Simulation summary

crystal; case; functional; remark; C 1s core-level binding energy (CLBE, from the surface's pre-adsorption vacuum level, aligned to one measured peak) [eV]
amorphous Al2O3 with 7.2 OH per nm²; "C atom (bonded to 3 H and C; 2.6 Å above the adsorbate-free surface's top heavy atom) of intact adsorbed Zr(NEtMe)4, coverage 0.45 per nm²"; PBEsol ΔSCF on r²SCAN+rVV10 geometries; "its lab check passed, but had no case like this; one small patch, and a learned potential made the glass; the surface is metastable, as it has a lower form; at best metastable, as a reacted form is lower; a bond of the surface opens"; 289.71